Relaxed structures from a DFT study of an O vacancy near the interface of Al2O3 on In-terminated InP(001)

They can include metastable forms and reference structures, such as a clean host or a free molecule. Learned potentials proposed many of the starting structures, and made any amorphous part.

A reaction's end (Al58H3In56O97P48, charge +1), relaxed in r2SCAN:
262
Lattice="11.8136 0 0 0 11.8136 0 0.3338 0.4991 31.6408" pbc="T T T"
In 6.47 5.713 0
In 0.509 0.119 0.078
O 7.915 10.86 0.094
In 9.005 3.053 0.161
In 2.779 3.309 0.221
In 11.497 6.328 0.186
In 6.081 0.049 0.404
In 8.941 9.249 0.929
In 2.955 9.094 1.01
P 4.525 4.77 1.531
P 7.413 1.789 1.692
P 10.297 4.66 1.694
P 1.547 1.725 1.81
P 1.363 7.425 1.846
P 7.321 7.502 1.752
P 10.655 10.803 1.871
P 4.565 10.664 2.024
In 5.901 3.298 3.132
In 8.97 0.336 3.205
In 11.838 3.216 3.181
In 3.076 6.088 3.212
In 8.852 6.114 3.247
In 0.061 9.132 3.319
In 2.985 0.355 3.375
In 5.987 9.014 3.357
P 4.544 1.812 4.731
P 10.372 1.81 4.742
P 1.551 4.648 4.679
P 7.381 4.669 4.728
P 10.364 7.609 4.703
P 7.506 10.6 4.674
P 4.427 7.614 4.769
P 1.561 10.592 4.786
In 6.007 0.265 6.156
In 11.85 0.288 6.183
In 3.013 3.222 6.209
In 8.888 3.243 6.22
In 0.081 6.159 6.152
In 5.953 6.163 6.219
In 8.935 9.122 6.189
In 3.015 9.135 6.263
P 1.529 1.748 7.671
P 7.436 1.741 7.685
P 4.472 4.7 7.691
P 10.398 4.72 7.661
P 1.514 7.645 7.678
P 7.436 7.669 7.667
P 4.514 10.638 7.673
P 10.389 10.612 7.665
In 3.013 0.284 9.147
In 8.922 0.271 9.149
In 5.96 3.23 9.149
In 11.865 3.235 9.137
In 3.004 6.185 9.146
In 8.934 6.207 9.135
In 11.854 9.137 9.139
In 5.971 9.152 9.146
P 4.475 1.774 10.633
P 10.398 1.754 10.62
P 1.508 4.737 10.62
P 7.444 4.733 10.603
P 4.492 7.659 10.609
P 10.404 7.665 10.645
P 1.501 10.631 10.611
P 7.444 10.618 10.635
In 2.966 9.117 12.03
In 5.987 0.319 12.088
In 11.85 0.281 12.125
In 2.988 3.271 12.073
In 8.932 3.266 12.06
In 5.99 6.214 12.096
In 11.88 6.199 12.14
In 8.912 9.133 12.101
P 4.449 10.6 13.448
P 1.489 1.838 13.559
P 7.461 1.832 13.55
P 4.475 4.749 13.55
P 10.394 4.707 13.599
P 7.487 7.64 13.619
P 1.545 7.695 13.626
P 10.342 10.618 13.603
In 3.039 0.328 14.871
In 5.979 9.23 14.925
In 5.936 3.273 15.014
In 8.875 0.334 15.056
In 11.831 3.255 15.125
In 8.961 6.143 15.133
In 3.037 6.191 15.067
In 11.772 9.095 15.074
P 1.415 10.805 16.349
P 4.619 1.6 16.387
P 7.175 10.862 16.445
P 4.67 7.648 16.506
P 10.389 1.725 16.62
P 7.451 4.628 16.608
P 1.526 4.782 16.581
P 10.479 7.539 16.699
In 2.929 9.152 17.394
In 8.755 9.22 17.391
In 2.982 2.995 17.592
In 6.438 6.47 17.999
In 0.282 0.506 18.109
In 8.848 3.057 18.16
In 0.4 6.21 18.443
O 1.463 7.998 18.369
In 5.875 0.484 18.52
O 7.522 8.066 18.719
O 1.565 1.994 18.812
O 7.769 1.494 19.11
O 4.332 3.203 19.224
O 8.726 10.332 19.211
H 9.606 4.14 19.288
H 5.435 9.189 19.283
O 2.736 10.142 19.344
O 3.326 5.951 19.656
Al 1.323 9.034 19.759
O 0.675 4.568 19.89
Al 4.548 4.79 19.959
O 6.034 5.759 19.961
O 11.534 11.81 20.046
O 11.444 9.367 20.112
O 5.571 9.628 20.138
Al 1.088 2.897 20.238
Al 7.717 9.093 20.154
Al 10.127 10.672 20.262
Al 4.038 10.607 20.436
O 11.59 6.879 20.574
Al 7.921 1.383 20.889
Al 4.317 2.385 20.883
O 11.368 2.443 20.999
O 6.174 2.17 21.113
Al 3.016 6.747 21.142
O 2.19 8.267 21.106
O 9.479 0.377 21.296
O 2.527 2.89 21.308
O 9.274 9.331 21.334
Al 0.343 5.452 21.367
O 7.182 8.002 21.483
Al 10.899 8.263 21.478
O 4.663 4.043 21.601
Al 6.109 6.605 21.56
O 8.482 2.996 21.712
Al 11.328 0.762 21.773
O 3.159 10.511 22.04
O 4.226 0.97 22.097
Al 10.212 3.213 22.137
Al 6.711 3.618 22.149
O 2 5.616 22.124
O 7.242 11.898 22.062
O 4.454 6.842 22.157
O 10.847 4.847 22.411
O 1.188 0.825 22.53
Al 2.936 4.087 22.639
O 6.85 5.36 22.593
O 9.857 7.364 22.693
O 0.244 8.967 22.701
Al 2.063 9.153 22.657
Al 5.893 0.988 22.758
Al 8.409 8.423 22.751
Al 8.875 11.486 22.991
Al 2.791 12.034 22.965
O 10.769 11.344 23.111
O 10.912 2.204 23.421
O 6.39 2.588 23.552
Al 10.19 5.97 23.694
O 1.511 3.682 23.789
O 2.804 8.036 23.819
O 8.524 9.903 23.801
Al 0.977 1.976 23.936
O 4.059 4.694 23.897
Al 3.747 6.513 24.017
Al 11.693 10.162 23.985
O 8.738 1.056 24.135
O 7.571 7.632 24.11
O 1.711 10.28 24.228
Al 7.135 5.957 24.292
O 2.807 1.197 24.457
O 8.857 5.137 24.458
O 6.063 12.159 24.519
O 11.66 6.304 24.63
Al 7.224 1.668 24.793
Al 1.104 5.051 24.921
O 5.264 6.788 24.866
Al 10.215 1.587 25.105
Al 2.344 8.94 25.279
Al 8.147 8.916 25.314
O 12.017 1.323 25.377
Al 4.961 4.488 25.406
O 6.702 4.68 25.431
O 2.546 5.902 25.417
O 10.932 9.53 25.427
O 6.325 9.516 25.557
O 9.42 7.548 25.782
Al 8.45 4.073 25.91
Al 11.316 7.722 25.911
Al 3.644 1.339 26.038
O 10.161 3.268 25.966
Al 6.013 11.181 26.026
O 4.565 2.896 26.124
Al 5.371 8.122 26.059
O 7.768 2.437 26.219
O 1.192 8.277 26.405
O 3.689 8.701 26.368
O 9.677 0.417 26.465
O 0.99 4.213 26.484
O 4.501 11.744 26.697
O 8.541 9.692 26.903
Al 10.223 10.483 26.909
Al 0.7 0.922 26.989
O 4.454 5.263 27.018
Al 2.574 5.028 27.178
O 11.062 6.474 27.223
O 6.53 7.405 27.239
O 2.343 1.393 27.27
Al 11.348 3.547 27.267
Al 9.297 6.594 27.262
O 12.023 11.122 27.251
O 8.61 4.996 27.442
O 6.879 12.042 27.354
Al 8.372 1.234 27.58
Al 2.556 8.03 27.771
Al 4.784 3.581 27.904
O 11.484 1.938 28.029
O 1.884 6.37 28.134
Al 5.526 6.278 28.273
Al 7.613 8.819 28.26
O 3.043 3.727 28.377
O 10.768 9.383 28.42
O 4.121 7.488 28.543
Al 5.351 12.084 28.518
O 4.855 1.997 28.601
O 6.125 4.575 28.648
Al 12.046 6.08 28.599
O 6.027 9.651 28.58
O 8.517 2.626 28.737
O 8.804 7.438 28.669
O 11.627 4.376 28.843
Al 0.372 10.316 28.791
Al 3.032 1.854 28.923
Al 7.854 4.209 28.921
O 1.961 9.464 28.868
O 9.195 12.073 29.002
O 3.648 11.879 29.299
Al 10.637 1.177 29.426
Al 5.139 8.52 29.561
Al 9.971 8.372 29.689
O 11.418 7.072 29.826
O 8.422 9.507 29.762
O 6.112 7.071 29.911
O 11.762 11.663 29.909
Al 2.989 10.454 29.973
Al 8.035 11.181 29.995
O 6.431 11.978 29.993
O 1.709 2.093 30.123
Al 0.559 3.45 30.193
O 8.118 4.812 30.607
O 10.893 2.444 30.727
O 4.15 9.336 30.712
H 4.281 2.968 30.864
O 1.288 4.71 31.179
O 10.379 8.478 31.427
O 2.102 10.817 31.433

A reaction's end (Al58H3In56O97P48, charge +1), relaxed in r2SCAN:
262
Lattice="11.8136 0 0 0 11.8136 0 0.3338 0.4991 31.6408" pbc="T T T"
In 6.491 5.671 0.022
In 0.486 0.106 0.085
O 7.946 10.879 0.069
In 9.016 3.028 0.173
In 2.773 3.287 0.21
In 11.503 6.305 0.188
In 6.094 0.032 0.394
In 8.936 9.242 0.909
In 2.949 9.095 1.038
P 4.527 4.737 1.524
P 7.415 1.769 1.694
P 10.301 4.641 1.695
P 7.33 7.486 1.744
P 1.545 1.707 1.801
P 1.366 7.404 1.841
P 10.651 10.78 1.871
P 4.582 10.652 2.025
In 5.897 3.27 3.132
In 8.97 0.312 3.203
In 11.84 3.191 3.179
In 3.079 6.061 3.2
In 8.853 6.095 3.244
In 0.054 9.104 3.314
In 2.984 0.335 3.365
In 5.99 8.986 3.354
P 4.542 1.784 4.724
P 10.376 1.781 4.734
P 1.557 4.62 4.666
P 7.381 4.643 4.716
P 10.364 7.58 4.698
P 7.512 10.568 4.664
P 4.427 7.583 4.756
P 1.564 10.564 4.769
In 6.006 0.229 6.137
In 0.083 6.123 6.136
In 11.851 0.252 6.172
In 3.011 3.192 6.2
In 8.886 3.212 6.206
In 5.949 6.13 6.209
In 3.012 9.101 6.247
In 8.934 9.09 6.183
P 10.401 4.684 7.64
P 4.52 10.598 7.648
P 1.53 1.713 7.657
P 7.434 1.704 7.661
P 4.471 4.665 7.679
P 1.514 7.605 7.657
P 7.432 7.635 7.651
P 10.393 10.575 7.653
In 3.023 0.245 9.12
In 8.913 0.231 9.126
In 5.959 3.186 9.129
In 11.859 3.194 9.119
In 2.997 6.146 9.131
In 8.933 6.167 9.108
In 5.965 9.113 9.132
In 11.853 9.086 9.121
P 4.484 1.725 10.611
P 10.387 1.712 10.591
P 1.498 4.696 10.6
P 7.451 4.687 10.568
P 4.488 7.616 10.588
P 10.388 7.622 10.624
P 1.525 10.572 10.566
P 7.442 10.577 10.614
In 11.852 0.208 12.05
In 2.988 3.224 12.038
In 8.921 3.22 12.039
In 2.974 9.076 12.021
In 5.991 0.271 12.078
In 11.854 6.148 12.116
In 5.998 6.167 12.055
In 8.898 9.088 12.088
P 4.47 10.544 13.444
P 1.48 1.757 13.475
P 7.468 1.782 13.539
P 4.495 4.694 13.498
P 10.371 4.658 13.591
P 7.462 7.598 13.598
P 1.501 7.666 13.585
P 10.366 10.566 13.553
In 3.017 0.272 14.823
In 3.054 6.182 14.947
In 8.943 0.301 15.011
In 11.81 3.126 15.038
In 5.91 3.197 14.999
In 5.994 9.195 14.959
In 8.906 6.095 15.108
In 11.744 9.054 15.078
P 4.623 1.479 16.337
P 1.411 10.752 16.336
P 1.603 4.632 16.383
P 7.34 10.778 16.41
P 4.548 7.642 16.457
P 10.453 1.641 16.634
P 7.4 4.6 16.598
P 10.437 7.464 16.697
In 3.012 2.893 17.52
In 2.813 9.076 17.513
In 8.78 9.146 17.601
In 6.29 6.46 17.908
In 9.016 3.175 18.064
In 0.431 6.003 18.118
In 0.373 0.392 18.189
O 1.362 7.815 18.393
In 6.026 0.291 18.477
O 7.247 8.115 18.603
O 1.527 2.047 18.799
H 9.881 4.375 19.009
O 7.935 1.777 19.224
O 4.22 3.383 19.181
O 2.355 10.057 19.374
O 8.454 10.234 19.486
O 3.326 6.177 19.704
H 6.667 2.589 19.921
O 0.658 4.724 19.88
Al 4.493 4.955 19.943
Al 1.04 8.695 19.863
O 6.021 5.848 19.956
Al 6.96 9.211 19.97
O 11.167 9.295 19.998
O 11.5 11.753 20.099
Al 1.062 3.011 20.188
O 5.241 9.599 20.154
Al 10.002 10.665 20.327
Al 3.612 9.886 20.605
Al 4.234 2.61 20.836
O 6.21 2.705 20.803
Al 8.183 1.435 20.934
O 12.004 7.251 20.86
O 11.38 2.493 20.966
O 2.469 8.482 21.205
O 2.446 2.955 21.312
Al 3.108 6.846 21.258
O 9.579 0.447 21.386
Al 0.45 5.637 21.373
O 7.206 8.166 21.423
Al 6.162 6.708 21.546
O 4.463 4.234 21.58
Al 10.891 8.473 21.64
O 8.612 3.083 21.733
Al 11.384 0.799 21.77
O 9.511 9.744 21.808
O 7.227 12.07 21.904
O 4.328 1.186 21.978
Al 10.339 3.326 22.148
Al 6.947 3.721 22.144
O 2.061 5.726 22.193
O 3.141 10.642 22.185
O 10.908 4.994 22.344
O 4.547 6.946 22.251
O 1.216 0.914 22.518
O 6.908 5.439 22.558
Al 2.934 4.171 22.659
O 9.816 7.45 22.658
Al 8.384 8.591 22.748
O 0.312 9.195 22.722
Al 2.882 0.472 22.815
Al 5.891 0.924 22.77
Al 2.095 9.301 22.851
Al 9.026 11.402 23.007
O 10.854 11.527 23.337
O 10.976 2.33 23.441
O 6.443 2.564 23.377
Al 10.192 6.059 23.667
O 1.517 3.762 23.801
Al 0.999 2.049 23.945
O 4.07 4.737 23.939
O 2.821 8.079 23.909
O 8.408 9.998 23.946
O 8.766 1.079 24.05
Al 3.773 6.551 24.077
O 7.559 7.684 24.065
Al 11.742 10.269 24.131
Al 7.153 6.009 24.287
O 2.872 1.301 24.388
O 8.886 5.16 24.415
O 1.703 10.27 24.452
O 6.086 12.171 24.477
O 11.652 6.375 24.63
Al 7.27 1.691 24.698
Al 1.096 5.112 24.943
O 5.287 6.793 24.941
Al 10.25 1.556 25.041
O 12.059 1.346 25.374
Al 4.983 4.531 25.431
O 6.73 4.673 25.364
Al 2.328 8.91 25.413
Al 8.1 8.918 25.36
O 2.545 5.94 25.462
O 10.898 9.514 25.465
O 6.28 9.505 25.606
O 9.369 7.536 25.803
Al 8.472 4.066 25.877
Al 3.658 1.37 26.01
O 10.157 3.248 25.952
Al 11.286 7.735 25.963
Al 6.016 11.193 26.002
O 4.595 2.917 26.119
Al 5.351 8.119 26.149
O 7.756 2.431 26.155
O 9.671 12.215 26.411
O 0.977 4.233 26.484
O 1.157 8.249 26.512
O 3.672 8.659 26.488
O 4.502 11.762 26.646
Al 10.186 10.48 26.942
Al 0.711 0.907 26.983
O 4.464 5.267 27.049
O 8.513 9.677 26.953
O 2.354 1.389 27.241
Al 2.573 5.022 27.194
O 11.03 6.448 27.23
Al 11.343 3.524 27.251
Al 9.267 6.575 27.28
O 6.526 7.388 27.295
O 12.008 11.115 27.263
O 6.875 12.033 27.336
O 8.586 4.975 27.424
Al 8.375 1.221 27.525
Al 4.787 3.569 27.908
Al 2.542 7.989 27.873
O 11.485 1.916 28.017
O 1.872 6.329 28.186
Al 5.524 6.259 28.333
Al 7.601 8.79 28.306
O 3.042 3.705 28.366
O 10.761 9.361 28.43
Al 5.357 12.073 28.508
O 4.855 1.98 28.591
Al 12.02 6.045 28.602
O 4.109 7.441 28.641
O 6.016 9.625 28.617
O 8.515 2.595 28.694
O 6.126 4.552 28.672
O 8.797 7.411 28.7
O 11.603 4.343 28.837
Al 0.364 10.297 28.799
Al 3.031 1.835 28.907
Al 7.857 4.175 28.914
O 1.948 9.445 28.923
O 9.207 12.034 28.943
O 3.649 11.855 29.271
Al 10.633 1.152 29.409
Al 5.141 8.5 29.618
Al 9.974 8.347 29.704
O 11.403 7.041 29.83
O 8.424 9.489 29.792
O 6.137 7.06 29.95
O 11.749 11.641 29.915
Al 2.993 10.453 29.997
Al 8.048 11.175 29.975
O 6.442 11.972 29.978
O 1.702 2.066 30.101
Al 0.551 3.421 30.181
O 8.131 4.771 30.601
O 10.884 2.413 30.717
O 4.152 9.34 30.746
H 4.268 2.952 30.841
O 1.278 4.68 31.168
O 10.398 8.467 31.435
O 2.119 10.837 31.456

A reaction's end (Al58H3In56O97P48, charge +1), relaxed in r2SCAN:
262
Lattice="11.8136 0 0 0 11.8136 0 0.3338 0.4991 31.6408" pbc="T T T"
In 6.477 5.678 0.013
In 0.477 0.123 0.061
O 7.927 10.88 0.063
In 9.011 3.037 0.161
In 2.766 3.29 0.196
In 11.503 6.309 0.17
In 6.085 0.049 0.386
In 8.933 9.25 0.89
In 2.942 9.108 1.028
P 4.527 4.737 1.529
P 7.421 1.773 1.696
P 10.307 4.646 1.691
P 7.336 7.489 1.742
P 1.55 1.709 1.799
P 1.369 7.408 1.838
P 10.652 10.785 1.863
P 4.585 10.656 2.023
In 5.911 3.28 3.131
In 8.981 0.319 3.2
In 0.04 3.202 3.172
In 3.09 6.073 3.197
In 8.867 6.104 3.239
In 6.003 8.995 3.348
In 0.062 9.114 3.305
In 2.997 0.345 3.362
P 4.562 1.788 4.73
P 10.396 1.787 4.737
P 1.575 4.627 4.671
P 7.402 4.649 4.722
P 10.383 7.586 4.703
P 7.529 10.575 4.67
P 4.447 7.59 4.761
P 1.579 10.568 4.77
In 6.034 0.242 6.144
In 0.109 6.135 6.139
In 11.877 0.263 6.173
In 3.037 3.204 6.202
In 8.914 3.223 6.208
In 5.974 6.141 6.211
In 3.035 9.112 6.247
In 8.959 9.102 6.185
P 1.564 1.718 7.665
P 7.472 1.712 7.677
P 4.504 4.672 7.691
P 10.434 4.691 7.651
P 1.546 7.612 7.67
P 7.464 7.642 7.661
P 4.55 10.605 7.656
P 10.426 10.581 7.664
In 8.961 0.244 9.14
In 3.062 0.255 9.127
In 6.001 3.2 9.139
In 11.9 3.204 9.125
In 3.035 6.156 9.142
In 8.972 6.18 9.116
In 6.002 9.126 9.138
In 11.89 9.097 9.133
P 4.531 1.73 10.626
P 10.448 1.715 10.617
P 1.542 4.701 10.617
P 7.499 4.698 10.589
P 4.531 7.627 10.605
P 10.429 7.63 10.644
P 1.573 10.578 10.586
P 7.486 10.584 10.626
In 3.038 3.229 12.048
In 3.017 9.079 12.043
In 11.926 0.222 12.081
In 6.046 0.283 12.089
In 8.984 3.234 12.051
In 6.053 6.189 12.069
In 11.9 6.154 12.131
In 8.943 9.103 12.103
P 1.572 1.755 13.525
P 4.545 4.71 13.504
P 4.534 10.546 13.464
P 7.533 1.789 13.553
P 10.436 4.658 13.618
P 7.517 7.613 13.633
P 1.549 7.665 13.611
P 10.426 10.572 13.572
In 3.095 0.242 14.875
In 9.057 0.351 15.019
In 6.004 3.257 14.983
In 3.107 6.183 14.974
In 6.014 9.173 14.994
In 11.88 3.126 15.073
In 8.966 6.095 15.133
In 11.796 9.056 15.104
P 4.727 1.538 16.344
P 1.697 4.603 16.414
P 7.495 10.725 16.394
P 1.453 10.765 16.367
P 4.579 7.645 16.501
P 7.462 4.605 16.623
P 10.527 1.656 16.68
P 10.502 7.447 16.722
In 3.081 2.872 17.608
In 2.841 9.085 17.556
In 8.875 9.095 17.73
In 6.316 6.439 17.943
In 6.402 0.479 18.116
In 9.024 3.13 18.122
In 0.515 5.975 18.139
In 0.417 0.353 18.277
O 1.406 7.801 18.415
O 7.261 8.108 18.622
O 1.578 2.019 18.845
O 7.972 1.563 19.085
O 4.362 3.27 19.219
H 9.788 4.298 19.155
O 2.289 10.086 19.387
H 5.267 12.025 19.405
O 8.361 10.278 19.491
O 3.366 6.022 19.695
O 0.665 4.705 19.876
Al 0.978 8.697 19.853
O 11.079 9.29 19.919
Al 4.581 4.85 19.976
O 6.062 5.816 19.971
Al 6.901 9.207 19.983
O 5.169 9.546 20.095
O 11.466 11.741 20.148
Al 1.095 2.996 20.231
Al 9.921 10.725 20.35
Al 3.562 9.866 20.606
O 11.943 7.235 20.82
Al 7.943 1.466 20.895
Al 4.375 2.465 20.87
O 6.228 2.254 21.038
O 11.374 2.512 20.95
Al 3.105 6.799 21.197
O 2.433 8.427 21.154
O 9.481 0.515 21.34
O 2.542 2.996 21.285
Al 0.422 5.624 21.365
O 7.157 8.175 21.431
O 4.701 4.103 21.609
Al 6.161 6.692 21.568
Al 10.809 8.462 21.584
O 8.507 3.109 21.671
Al 11.298 0.835 21.805
O 9.456 9.72 21.765
O 4.249 1.088 22.049
O 7.243 11.939 22.017
Al 10.237 3.318 22.09
Al 6.733 3.679 22.12
O 2.064 5.691 22.149
O 4.52 6.912 22.216
O 3.068 10.585 22.175
O 10.87 4.979 22.315
O 1.179 0.924 22.505
O 6.894 5.424 22.568
O 9.769 7.44 22.638
Al 5.902 1.007 22.718
Al 2.951 4.136 22.657
O 0.248 9.19 22.65
Al 8.348 8.604 22.751
Al 2.024 9.253 22.812
Al 2.818 0.399 22.869
Al 8.876 11.468 22.981
O 10.761 11.529 23.294
O 10.918 2.317 23.389
O 6.39 2.622 23.5
Al 10.173 6.046 23.635
O 1.498 3.755 23.776
Al 0.963 2.049 23.93
O 4.06 4.738 23.911
O 2.758 8.057 23.884
O 8.392 9.999 23.942
O 8.705 1.116 24.084
Al 3.731 6.547 24.06
O 7.523 7.683 24.064
Al 11.661 10.264 24.067
Al 7.186 5.987 24.267
O 2.801 1.279 24.416
O 8.885 5.163 24.425
O 1.632 10.255 24.397
O 6.037 12.193 24.484
O 11.632 6.372 24.601
Al 7.204 1.706 24.757
Al 1.068 5.101 24.927
O 5.223 6.795 24.943
Al 10.202 1.565 25.027
O 12.008 1.361 25.356
Al 4.973 4.562 25.421
O 6.722 4.717 25.401
O 2.521 5.919 25.443
Al 2.28 8.92 25.382
Al 8.068 8.927 25.354
O 10.868 9.516 25.438
O 6.251 9.512 25.608
O 9.34 7.544 25.801
O 10.13 3.251 25.941
Al 8.45 4.072 25.884
Al 11.253 7.737 25.939
Al 3.634 1.379 26.007
Al 5.982 11.207 25.984
O 4.561 2.939 26.11
Al 5.316 8.123 26.136
O 7.721 2.452 26.21
O 9.646 12.224 26.415
O 0.949 4.231 26.472
O 1.124 8.251 26.49
O 3.631 8.68 26.456
O 4.476 11.772 26.661
O 8.491 9.682 26.948
Al 10.162 10.486 26.921
Al 0.678 0.917 26.961
O 4.44 5.277 27.051
O 2.322 1.396 27.237
Al 11.314 3.529 27.242
Al 2.55 5.022 27.179
O 11.009 6.45 27.211
O 11.985 11.122 27.242
Al 9.245 6.58 27.274
O 6.499 7.402 27.291
O 6.851 12.036 27.333
O 8.586 4.972 27.436
Al 8.352 1.225 27.533
Al 2.516 8.003 27.846
Al 4.765 3.577 27.897
O 11.465 1.925 28.011
O 1.854 6.338 28.166
Al 5.502 6.263 28.319
Al 7.583 8.796 28.298
O 3.016 3.711 28.361
O 10.741 9.368 28.418
Al 5.333 12.08 28.497
O 4.83 1.989 28.585
Al 12.002 6.054 28.58
O 4.088 7.464 28.613
O 6.008 9.638 28.634
O 8.53 2.594 28.727
O 6.113 4.554 28.662
O 8.778 7.415 28.695
O 11.59 4.352 28.828
Al 0.34 10.313 28.781
Al 3.008 1.839 28.893
Al 7.845 4.173 28.913
O 1.922 9.456 28.907
O 9.182 12.03 28.944
O 3.627 11.864 29.272
Al 10.599 1.17 29.398
Al 5.118 8.505 29.607
Al 9.961 8.353 29.692
O 11.387 7.041 29.817
O 8.41 9.487 29.796
O 6.096 7.055 29.95
O 11.729 11.658 29.901
Al 2.968 10.456 29.985
Al 8.02 11.171 29.967
O 6.42 11.986 29.976
O 1.698 2.08 30.108
Al 0.542 3.434 30.168
O 8.114 4.776 30.604
O 10.88 2.422 30.717
O 4.124 9.341 30.737
H 4.282 2.976 30.84
O 1.27 4.689 31.166
O 10.399 8.473 31.425
O 2.1 10.842 31.451
